Ge2Sb2Te5 (Cm) by GGA-PBE → volume per atom 32 Å³ per atom
rutile NbO2 by PW91 → density of electronic states g(E) within roughly 0.2 eV on either side of the Fermi level 0.537 states/eV per atom
In2SeS (P3m1) by PBE+D3(BJ) → volume per atom 28 Å³ per atom
AlB2-type TaB2 (P6/mmm), (0001) in-plane biaxial strain of -0.75% by DFT-LDA (remark: without LO-TO splitting) → maximum zone-center phonon frequency (no LO-TO splitting) 865 cm^-1
Hf2Ti2AlN3 (P-3m1), (0001) in-plane biaxial strain of -0.75% by GGA-PBE → density of electronic states g(E) within roughly 0.4 eV on either side of the Fermi level 0.282 states/eV per atom
NbOS, atomically thin sheet by GGA-PBEsol → cell length a 3.120 Å, mean nearest-neighbor separation 2.205 Å, thickness t measured between outermost atomic centres 2.707 Å, shortest Nb–neighbor distance in the first coordination shell 2.082 Å, longest Nb–neighbour distance in the first coordination sphere 2.082 Å
La3MnBr3 (Pm-3m), moments aligned ferromagnetically by HSE (remark: doubtful) → net spin moment 0.7 Bohr magnetons per atom
BaPbGe2O6 (P4/mmm) by GGA-PBEsol → mass density 8.355 g/cc, mean nearest-neighbor separation 2.091 Å, cell length a 3.879 Å, c-axis length 7.739 Å, mean distance d_avg of the 6 nearest atoms from the Ge site 1.938 Å